Simulation summary

compound	space group	theory	result
Al<sub>3</sub>Pt<sub>2</sub>Y	C2/m	DFT (r2SCAN)	bare Drude plasma energy 4.14 eV; smallest principal Drude plasma energy ħω_p 3.18 eV; lowest plasmon excitation energy 16.45 eV; plasmonic quality factor −ε<sub>1</sub>/ε<sub>2</sub> at 633 nm 0.82; solar absorptance of an opaque sample 35 %; T<sub>lum</sub> (film thickness 10 nm) 40 %
CrNb2Te6	C2/m	r²SCAN+rVV10	average net Bader charge per Cr atom 0.95 e; average net Bader charge per Nb atom 1.23 e; average net Bader charge per Te atom -0.57 e